Computed values

When Sb<sub>2</sub>S<sub>3</sub> (space group R-3c, No. 167) is calculated with DFT-PBEsol, the volumetric mass density is 4.344 g/cm^3, the mean NN distance is 2.628 Å, the length of lattice vector a is 7.127 Å, the lattice parameter c is 17.71 Å and the average distance from the Sb site to its 6 nearest neighbors is 2.749 Å. Experiment gives Sb2S3 (orthorhombic, Pnma) a density of 4.64 g/cm³.
We ran PET-OMat-S (machine-learned potential) on YNi<sub>2</sub>Ga (space group P6<sub>3</sub>/mmc, No. 194) and found that its minimum optical phonon frequency ω<sub>min</sub> at the Γ point (imaginary modes negative) is 78.74 cm^-1.